Formula & Space group & System & Theory & Remark & Result \\
\hline
rhombohedral LaAlO3 & R-3c & F on O's site next to Mg on Al's site, in its lowest form at each charge & HSE06 & rough, as the host's stress is far from linear; the supercell may bias an open shell's anisotropy; not checked against measurements & biaxial strain coefficient of the formation energy ((001) plane, tensile strain positive) in charge state +2, Fermi energy at the valence-band maximum -259 meV/%; rate of change of the formation energy with uniaxial-stress tensile strain along [100], q = +2, Fermi energy at the valence band edge, lowest value over orientations -81 meV/%; strain coefficient of the formation energy (tension positive) for uniaxial loading along [100] with free lateral relaxation, most positive over orientations, charge +2, Fermi level at E$_V$ -30 meV/% \\
c-In$_2$O$_3$ & - & (O$_{\mathrm{i}}$–Sn$_{\mathrm{In}}$) defect complex, in its lowest form at each charge & DD-r²SCAN & the pair may not be bound; the supercell may bias an open shell's anisotropy; not checked against measurements & biaxial strain coefficient of the defect formation energy ((001) plane, tensile positive), lowest value over all orientations, charge state +2, Fermi energy at the valence-band edge -131 meV/%; maximum dE_f/dε over defect orientations for biaxial tensile strain in the (001) plane, q = +2, E$_F$ at the VBM -65 meV/%; rate of change of the formation energy with uniaxial-stress tensile strain along [110], q = +2, Fermi energy at the valence band edge, lowest value over orientations -104 meV/%; strain coefficient of the formation energy (tension positive) for uniaxial loading along [110] with free lateral relaxation, most positive over orientations, charge +2, Fermi level at E$_V$ 14 meV/% \\
α-Al2O3 & R-3c & interstitial Ta, in its lowest form at each charge & r²SCAN & the supercell may bias an open shell's anisotropy; not checked against measurements & biaxial strain coefficient of the formation energy ((001) plane, tensile strain positive) in charge state +1, Fermi energy at the valence-band maximum -494 meV/%; slope of defect formation energy vs. tensile strain, uniaxial stress along [100], charge +1, Fermi level at the valence band edge -174 meV/% \\
HfSiO$_4$ & I4$_1$/amd, No. 141 & (Y$_{\mathrm{Hf}}$–P$_{\mathrm{Si}}$) defect complex, in its lowest form at each charge & HSE06 & the supercell may bias an open shell's anisotropy; not checked against measurements & biaxial strain coefficient of the formation energy ((001) plane, tensile strain positive) in charge state +1, Fermi energy at the valence-band maximum -223 meV/%; rate of change of the formation energy with uniaxial-stress tensile strain along [100], q = +1, Fermi energy at the valence band edge, lowest value over orientations -126 meV/%; strain coefficient of the formation energy (tension positive) for uniaxial loading along [100] with free lateral relaxation, most positive over orientations, charge +1, Fermi level at E$_V$ -86 meV/% \\